DFT results

LiSr<sub>6</sub>Ga<sub>6</sub>TaO<sub>18</sub> (space group R-3, #148)
functional: r²SCAN
ρ<sub>calc</sub>: 5.18 g/cm3
signed distance to the hull of all other phases (positive above): 59 meV/atom
E<sub>coh</sub>: 5.40 eV atom⁻¹

AlMoO<sub>3</sub> (space group P2<sub>1</sub>/m, #11)
functional: r2SCAN+U
ρ<sub>calc</sub>: 4.76 g/cm3
signed distance to the hull of all other phases (positive above): 89 meV/atom

Li<sub>3</sub>NbO<sub>4</sub> (space group Pmn2<sub>1</sub>, #31)
functional: r²SCAN
ρ<sub>calc</sub>: 3.31 g/cm3
signed distance to the hull of all other phases (positive above): 21 meV/atom
E<sub>coh</sub>: 5.42 eV atom⁻¹

BaLaN4 (space group C2)
functional: r²SCAN
ρ<sub>calc</sub>: 5.64 g/cm3
signed distance to the hull of all other phases (positive above): 32 meV/atom
E<sub>coh</sub>: 5.01 eV atom⁻¹
DOS at E<sub>F</sub>: 0.53 per eV per atom

AcAlO3 (space group Pm-3m)
functional: r²SCAN
ρ<sub>calc</sub>: 8.70 g/cm3
signed distance to the hull of all other phases (positive above): -112 meV/atom
E<sub>coh</sub>: 6.72 eV atom⁻¹

NaTaSi<sub>2</sub>N<sub>4</sub> (space group P6<sub>3</sub>/mmc, #194)
functional: r²SCAN
ρ<sub>calc</sub>: 6.25 g/cm3
signed distance to the hull of all other phases (positive above): 223 meV/atom
E<sub>coh</sub>: 5.72 eV atom⁻¹
DOS at E<sub>F</sub>: 0.07 per eV per atom

MnP-type IrSi
functional: r²SCAN
ρ<sub>calc</sub>: 12.95 g/cm3
signed distance to the hull of all other phases (positive above): -28 meV/atom
E<sub>coh</sub>: 6.63 eV atom⁻¹
DOS at E<sub>F</sub>: 0.35 per eV per atom
experiment: density 13.1 g/cm³

Cd<sub>6</sub>Si<sub>5</sub>Sb<sub>12</sub> (space group I-43m, #217)
functional: r²SCAN
ρ<sub>calc</sub>: 4.87 g/cm3
E<sub>coh</sub>: 2.55 eV atom⁻¹
DOS at E<sub>F</sub>: 0.04 per eV per atom

GeSe (space group R-3m, #166)
functional: r2SCAN+rVV10
ρ<sub>calc</sub>: 5.09 g/cm3
signed distance to the hull of all other phases (positive above): 49 meV/atom
E<sub>coh</sub>: 3.57 eV atom⁻¹
experiment: GeSe (Pnma): density 5.6 g/cm³, cohesive energy 642 kJ/mol (heats of formation)

Rh5Si3 (space group Pbam)
functional: r²SCAN
ρ<sub>calc</sub>: 9.41 g/cm3
signed distance to the hull of all other phases (positive above): 42 meV/atom
E<sub>coh</sub>: 5.93 eV atom⁻¹
DOS at E<sub>F</sub>: 0.51 per eV per atom
experiment: density 9.47 g/cm³ (Rh5Ge3 type)

InSbS (space group C2/m, #12)
functional: r2SCAN+rVV10
ρ<sub>calc</sub>: 5.05 g/cm3
signed distance to the hull of all other phases (positive above): 57 meV/atom
E<sub>coh</sub>: 3.27 eV atom⁻¹

Pt2Nb3O7 (space group Pmma)
functional: r²SCAN
ρ<sub>calc</sub>: 7.87 g/cm3
signed distance to the hull of all other phases (positive above): 143 meV/atom
E<sub>coh</sub>: 6.49 eV atom⁻¹
DOS at E<sub>F</sub>: 0.14 per eV per atom

Al7O3(PO4)5 (space group C2)
functional: r²SCAN
ρ<sub>calc</sub>: 2.63 g/cm3
signed distance to the hull of all other phases (positive above): 37 meV/atom

BaThIr<sub>2</sub>Si<sub>6</sub> (space group P4mm, #99)
functional: r²SCAN
ρ<sub>calc</sub>: 8.28 g/cm3
signed distance to the hull of all other phases (positive above): 38 meV/atom
E<sub>coh</sub>: 5.74 eV atom⁻¹
DOS at E<sub>F</sub>: 0.35 per eV per atom

Cd<sub>2</sub>Al<sub>2</sub>Te<sub>5</sub> (space group P-3m1, #164)
functional: r2SCAN+D4
ρ<sub>calc</sub>: 5.22 g/cm3
signed distance to the hull of all other phases (positive above): 110 meV/atom

GeI<sub>2</sub>Br<sub>2</sub> (space group F-43m, #216)
functional: r2SCAN+rVV10
ρ<sub>calc</sub>: 4.00 g/cm3
signed distance to the hull of all other phases (positive above): 41 meV/atom
E<sub>coh</sub>: 2.43 eV atom⁻¹